Calculated properties

DFT-HSE06 predicts that PtPdSe$_{2}$ [Pmmm] (carriers: both) has a m$_{e}$* (HSE06, lightest direction) of 0.55 m0, a maximum eigenvalue of the electron effective mass tensor at the HSE06 level of 0.91 m0, an assured HSE06 electron DOS effective mass of 0.71 m0, a HSE06 conduction-band complexity factor of 1.1, an assured N$_{v}$*K* for electrons (HSE06) of 1.1 and a HSE06 minimum direct CB1–CB2 splitting near the CBM of 1.96 eV.

DFT-HSE06 gives HgGaF5 [C2/c] (carriers: electrons) a m$_{e}$* (HSE06, lightest direction) of 0.44 m0, a maximum eigenvalue of the electron effective mass tensor at the HSE06 level of 0.51 m0, an assured HSE06 electron DOS effective mass of 0.48 m0, a HSE06 conduction-band complexity factor of 1, an assured N$_{v}$*K* for electrons (HSE06) of 1 and a HSE06 minimum direct CB1–CB2 splitting near the CBM of 2.45 eV.

DFT-HSE06 predicts that ScSbSe$_{2}$S [I4/m] (carriers: electrons) has a m$_{e}$* (HSE06, lightest direction) of 0.25 m0, a maximum eigenvalue of the electron effective mass tensor at the HSE06 level of 8.49 m0, an assured HSE06 electron DOS effective mass of 1.50 m0, a HSE06 conduction-band complexity factor of 3.1, an assured N$_{v}$*K* for electrons (HSE06) of 3.1 and a HSE06 minimum direct CB1–CB2 splitting near the CBM of 0.04 eV.

DFT-HSE06 predicts that Zn4In2As3I5 [Pmm2] (carriers: both) has a m$_{e}$* (HSE06, lightest direction) of 0.11 m0, a maximum eigenvalue of the electron effective mass tensor at the HSE06 level of 0.22 m0, an electron density-of-states effective mass (HSE06) of 0.16 m0, an assured HSE06 electron DOS effective mass of 0.16 m0, a HSE06 conduction-band complexity factor of 1 and an assured N$_{v}$*K* for electrons (HSE06) of 1.

DFT-HSE06 gives HfSnS3 [Pnma] (carriers: electrons) a m$_{e}$* (HSE06, lightest direction) of 0.24 m0, a maximum eigenvalue of the electron effective mass tensor at the HSE06 level of 5.73 m0, an assured HSE06 electron DOS effective mass of 1.70 m0, a HSE06 conduction-band complexity factor of 4.1, an assured N$_{v}$*K* for electrons (HSE06) of 4.1 and a HSE06 minimum direct CB1–CB2 splitting near the CBM of 0.00 eV.

DFT-HSE06 predicts that Nb$_{3}$Ag$_{2}$S$_{5}$F [P6$_{3}$cm] (carriers: both) has a m$_{e}$* (HSE06, lightest direction) of 0.25 m0, a maximum eigenvalue of the electron effective mass tensor at the HSE06 level of 0.61 m0, an assured HSE06 electron DOS effective mass of 0.91 m0, a HSE06 conduction-band complexity factor of 3.2, an assured N$_{v}$*K* for electrons (HSE06) of 3.2 and a HSE06 minimum direct CB1–CB2 splitting near the CBM of 0.25 eV.

DFT-HSE06 predicts that ZrTeSe$_{2}$ [Pmn2$_{1}$] (carriers: both) has a m$_{e}$* (HSE06, lightest direction) of 0.10 m0, a maximum eigenvalue of the electron effective mass tensor at the HSE06 level of 2.80 m0, an electron density-of-states effective mass (HSE06) of 1.19 m0, an assured HSE06 electron DOS effective mass of 1.19 m0, a HSE06 conduction-band complexity factor of 8.9 and an assured N$_{v}$*K* for electrons (HSE06) of 8.9.

DFT-HSE06 gives V$_{2}$Hg$_{3}$O$_{6}$ [P$\bar{1}$] (carriers: electrons) a m$_{e}$* (HSE06, lightest direction) of 0.34 m0, a maximum eigenvalue of the electron effective mass tensor at the HSE06 level of 1.70 m0, an assured HSE06 electron DOS effective mass of 0.88 m0, a HSE06 conduction-band complexity factor of 1.7, an assured N$_{v}$*K* for electrons (HSE06) of 1.7 and a HSE06 minimum direct CB1–CB2 splitting near the CBM of 0.07 eV.

DFT-HSE06 gives Pd$_{5}$P$_{8}$S$_{2}$ [P2$_{1}$/c] (carriers: electrons) a m$_{e}$* (HSE06, lightest direction) of 0.36 m0, a maximum eigenvalue of the electron effective mass tensor at the HSE06 level of 2.10 m0, an electron density-of-states effective mass (HSE06) of 1.37 m0, an assured HSE06 electron DOS effective mass of 1.37 m0, a HSE06 conduction-band complexity factor of 4.1 and an assured N$_{v}$*K* for electrons (HSE06) of 4.1.

DFT-HSE06 predicts that ordered Sb$_{2}$Se$_{0.5}$S$_{2.5}$ [Pmn2$_{1}$] (carriers: electrons) has a m$_{e}$* (HSE06, lightest direction) of 0.18 m0, a maximum eigenvalue of the electron effective mass tensor at the HSE06 level of 8.27 m0, an assured HSE06 electron DOS effective mass of 1.46 m0, a HSE06 conduction-band complexity factor of 5.7, an assured N$_{v}$*K* for electrons (HSE06) of 5.7 and a HSE06 minimum direct CB1–CB2 splitting near the CBM of 0.00 eV.

DFT-HSE06 predicts that NaBiSe2 [C2/c] (carriers: electrons) has a m$_{e}$* (HSE06, lightest direction) of 0.09 m0, a maximum eigenvalue of the electron effective mass tensor at the HSE06 level of 5.03 m0, an assured HSE06 electron DOS effective mass of 0.48 m0, a HSE06 conduction-band complexity factor of 5, an assured N$_{v}$*K* for electrons (HSE06) of 5 and a HSE06 minimum direct CB1–CB2 splitting near the CBM of 0.43 eV.

DFT-HSE06 gives ZnGeAsP [Cc] (carriers: both) a m$_{e}$* (HSE06, lightest direction) of 0.18 m0, a maximum eigenvalue of the electron effective mass tensor at the HSE06 level of 0.39 m0, an electron density-of-states effective mass (HSE06) of 0.43 m0, an assured HSE06 electron DOS effective mass of 0.25 m0, a HSE06 conduction-band complexity factor of 2.5 and an assured N$_{v}$*K* for electrons (HSE06) of 1.5.